Calculated properties

amorphous InGaZnO4 of low density (4.75 g/cm³), Zn atom (bonded to 4 O; 3.96 Å from the defect) at interstitial H (charge -1; as a hydroxyl; nearest metals Zn at 2.4 Å, In at 2.6 Å, In at 2.6 Å, In at 2.9 Å and Zn at 3.2 Å)
functional: r²SCAN
remark: not checked against measurements; a learned potential made the glass; it may ionize in a larger cell; metals trap two of the electrons, and in HSE06 such forms are almost never as stable as charge +1; without the cell's charged background, about 0.2 eV higher per unit of positive charge; with the core hole its sign may differ
initial-state Zn 1s binding-energy shift (relative to its element's mean in the defect-free film): -0.69 eV
initial-state Zn 1s binding-energy shift (relative to the same atom without the defect): -0.06 eV